Task: estimate the B2GP-PLYP-D3(BJ)//ωB97X-D3(BJ) result for the gas-phase dissociation Et2S → CH3CH2S + C2H5 (parent molecule: diethyl sulfide) (remark: not checked against measurements).
Answer: D_0 2.94 eV